Simulation summary

Crystal  Case  Functional  Remark  Result
gaseous RhS  name: rhodium monosulfide  r2SCAN-D4//ωB97X-D3(BJ)  not checked against measurements  vertical ionization energy 8.23 eV; adiabatic ionization energy 8.19 eV; vertical electron affinity 1.84 eV; adiabatic electron affinity 1.86 eV; anion vertical detachment energy 1.88 eV
amorphous indium gallium zinc oxide (In:Ga:Zn = 2:1:2 in atomic ratio) with interstitial hydrogen  charge -1, with H bonded to Zn at 1.64 Å, In at 2.07 Å, and 2.56 Å from the nearest O  DFT (r2SCAN)  a learned potential made the glass; this method's wavenumbers just missed their lab check  highest harmonic wavenumber of H 1493 cm-1; Bader charge of H -0.45 e
wurtzite-structure ZnO with 16.7% of its cation sites occupied by Cd  stress-free, one quasi-random Zn40Cd8O48 cell  r2SCAN+rVV10  -  mean Born effective charge of Zn (perpendicular to c) 2.12 e; mean Born effective charge of Zn (along c) 2.16 e; mean Born effective charge of Cd (perpendicular to c) 2.21 e; mean Born effective charge of Cd (along c) 2.28 e; mean Born effective charge of O (perpendicular to c) -2.14 e; mean Born effective charge of O (along c) -2.18 e
surface reaction MoCl<sub>5</sub>_ads → MoCl<sub>4</sub>_ads + Cl_ads on Mo(110) with 5.3 × 10¹⁴ cm⁻² of preadsorbed NH  1.12 nm² cell  optB88-vdW//rev-vdW-DF2  the same calculation in rev-vdW-DF2 missed its lab check on clean surfaces' barriers; the layer rearranges into a higher form than its reference, and a lower one may exist; the clean surface's value is doubtful; further bonds break past the saddle  energy of the transition state less that on the clean surface, both relative to the gas 0.48 eV